Calculated properties

1. MoTiW2Si4 (Pmm2, no. 25), Nb replacing W (site 3 of 4), 1 in 8: DFT (r2SCAN) lattice parameter along the a axis 3.145 angstrom, unit-cell parameter b 7.478 angstrom, lattice parameter c 10.08 angstrom, mean dopant-site bond length (CN = 6) 2.621 angstrom, volume change per atom 0.248 %